Calculated properties

| Formula | Space group | Method | Remark | Result |
|---|---|---|---|---|
| AuRhSr₆ | C2/m, no. 12 | r²SCAN+rVV10 | - | elastic constant (C44) 7.3 GPa; elastic constant (C55) 14.7 GPa; elastic constant (C66) 7.1 GPa; elastic constant (C15) -5.0 GPa; elastic constant (C25) 1.8 GPa; elastic constant (C35) -2.9 GPa |
| BaTe₂ | Pnma, no. 62 | r²SCAN+rVV10 | - | mean Bader basin volume (Ba) 27.7 Å³; mean Bader basin volume (Te) 40.8 Å³ |
| Ca2IrPt3Al4 | P-4m2 | DFT (r2SCAN) | - | states at the Fermi level per eV per atom of its element (Ca 3d) 0.28; states at the Fermi level per eV per atom of its element (Ir 5d) 0.22; states at the Fermi level per eV per atom of its element (Pt 5d) 0.16; states at the Fermi level per eV per atom of its element (Al 3p) 0.38 |
| AgSb₆Te₁₀ | R3̄m, no. 166 | r²SCAN+rVV10 | - | field gradient Vzz (Ag) 0.37 ×10²¹ V/m²; field gradient's asymmetry (Ag) 0.00 |
| Pt3V2Se8 | Pbam | r²SCAN shifted to the HSE06 gap | - | refractive index at long wavelengths 4.01; electronic permittivity 16.1; refractive index at 589 nm 4.18; birefringence at long wavelengths 0.041; birefringence at 589 nm 0.840; onset of direct absorption at 1 per μm 0.91 eV |
| ScNiPt4Ga2 | P4/mmm | DFT (r2SCAN) | - | absorption of a small sphere in water (400 to 700 nm) 13 μm²/μm³; absorption of a small sphere in water (700 to 1350 nm) 3.8 μm²/μm³ |
| AuPt₇ | Fm3̄m, no. 225 | DFT (r2SCAN) | metallic, and in good metals electrons carry most of the heat | electronic thermal conductivity by Wiedemann Franz at 300 K 59 W/(m K); bulk over shear modulus 4.78; longitudinal sound speed 3.96 km/s; transverse sound speed 1.60 km/s; mean sound speed 1.81 km/s; Debye temperature 216 K; minimum lattice thermal conductivity 0.64 W/(m K) |
| BaMgSi₂ | Pnma, no. 62 | DFT (r2SCAN) | - | volume 24.7 Å³ per atom |
| AgAuGa₂Te₄ | I4̄, no. 82 | r²SCAN+rVV10 | - | bulk modulus 53 GPa |
| Ta2CSeS | P3m1 | r²SCAN+rVV10 | - | field gradient Vzz (C) 0.07 ×10²¹ V/m²; field gradient's asymmetry (C) 0.00; field gradient Vzz (Se) -5.53 ×10²¹ V/m²; field gradient's asymmetry (Se) 0.00; field gradient Vzz (S) -2.12 ×10²¹ V/m²; field gradient's asymmetry (S) 0.00 |
| CsCuHfSTe₂ | Cmcm, no. 63 | r²SCAN+rVV10 | - | energy above hull 32 meV/atom; cohesive energy 4.37 eV/atom; density 6.48 g/cm³; formation energy with spin-orbit coupling -1.083 eV/atom |
| MgMn₃Pd₁₂ | P4/mmm, no. 123 | DFT (r2SCAN) | - | mean Bader basin volume (Mg) 5.4 Å³; mean Bader basin volume (Mn) 10.8 Å³; mean Bader basin volume (Pd) 16.8 Å³ |
| AuCaLaSn | F4̄3m, no. 216 | DFT (r2SCAN) | - | states at Fermi level with spin-orbit coupling 0.14 per eV per atom |
| F₁₁Hg₂Ta₂ | C2/c, no. 15 | hybrid DFT (HSE06) | - | computed least direct gap 1.48 eV; computed band gap with spin-orbit coupling 1.51 eV; computed least direct gap with spin-orbit coupling 1.51 eV |
| ClSiTe | C2/m, no. 12 | r²SCAN+rVV10 shifted to the HSE06 gap | - | refractive index at long wavelengths 2.30; electronic permittivity 5.30; refractive index at 589 nm 2.46; birefringence at long wavelengths 0.533; birefringence at 589 nm 0.686; onset of direct absorption at 1 per μm 2.99 eV |
| AuPd₁₅Ti₄ | P4/mmm, no. 123 | DFT (r2SCAN) | - | elastic constant (C11) 265 GPa; elastic constant (C12) 152 GPa; elastic constant (C13) 150 GPa; elastic constant (C33) 262 GPa; elastic constant (C44) 99.3 GPa; elastic constant (C66) 114 GPa |
| Ga₃Ge₂PdSc₃ | P6̄2m, no. 189 | DFT (r2SCAN) | - | field gradient Vzz (Ge) -9.64 ×10²¹ V/m²; field gradient's asymmetry (Ge) 0.00; quadrupole coupling size (Ge) 45.7 MHz; highest NQR line (Ge) 7.61 MHz |
| NaO₆PW | P2₁/c, no. 14 | DFT (r2SCAN) | - | electron density of states mass 11 m_e; effective density of conduction states at 300 K 8.6e+20 per cm³; distance to the next conduction band 0.00 eV; hole mass 12 m_e; hole density of states mass 8.9 m_e; effective density of valence states at 300 K 6.7e+20 per cm³ |
| C₁₂H₁₂AlCl₂N | P2₁, no. 4 | hybrid DFT (HSE06) | - | computed band gap 3.93 eV |
| La₈Sn₅Te | I4̄, no. 82 | DFT (r2SCAN) | - | energy of formation -1.03 eV per atom |
| Al₂NiYb | Cmcm, no. 63 | DFT (r2SCAN) | - | net moment 0.00 μB per atom |
| BaC₄Mn₃O₁₂ | R32, no. 155 | r²SCAN+U | - | field gradient Vzz (Ba) -10.1 ×10²¹ V/m²; field gradient's asymmetry (Ba) 0.00; quadrupole coupling size (Ba) 57.5 MHz; highest NQR line (Ba) 28.8 MHz; field gradient Vzz (Mn) 1.22 ×10²¹ V/m²; field gradient's asymmetry (Mn) 0.16 |
| La6MnBr10 | P-1 | hybrid DFT (HSE06) | - | computed band gap 0.85 eV |
| GaIn₂Sn₃ | C2/m, no. 12 | DFT (r2SCAN) | - | states at the Fermi level per eV per atom of its element (In 5s) 0.077; states at the Fermi level per eV per atom of its element (In 5p) 0.32; states at the Fermi level per eV per atom of its element (Ga 4s) 0.064; states at the Fermi level per eV per atom of its element (Ga 4p) 0.28; states at the Fermi level per eV per atom of its element (Sn 5s) 0.054; states at the Fermi level per eV per atom of its element (Sn 5p) 0.45 |
| CaMgTaN3 | P21/m | DFT (r2SCAN) | - | hole mass (at 5° from c) 0.62 m_e; hole mass (along b) 0.88 m_e; hole mass (at 5° from the normal to the bc plane) 2.4 m_e |
| Pt₂Sc₄Zn | R3̄m, no. 166 | DFT (r2SCAN) | - | volume 19.7 Å³ per atom |
| BaF₆RbRh | F4̄3m, no. 216 | hybrid DFT (HSE06) | - | computed band gap 4.64 eV |
| Ca5Ga6O14 | Cmc21 | hybrid DFT (HSE06) | - | computed band gap 4.91 eV |
| F₆In₂NaV | R3̄m, no. 166 | r²SCAN+U | - | site moments (V) 1.55 μB |
| As₂CuGe | I4̄2d, no. 122 | DFT (r2SCAN) | - | mean Bader charge (Cu) 0.22 e; mean Bader charge (Ge) 0.45 e; mean Bader charge (As) -0.34 e |
| Y4Bi2AsS | P2/m | r²SCAN+rVV10 | - | interband ε2 (0.5 eV) 1.6; interband ε2 (0.75 eV) 1.9; interband ε2 (1 eV) 5.6; interband ε2 (1.25 eV) 6.4; interband ε2 (1.5 eV) 8.3; interband ε2 (2 eV) 8.1 |
| BCHfNi | P4/nmm, no. 129 | DFT (r2SCAN) | - | mean Bader basin volume (Hf) 11.3 Å³; mean Bader basin volume (Ni) 10.8 Å³; mean Bader basin volume (B) 6.3 Å³; mean Bader basin volume (C) 13.1 Å³ |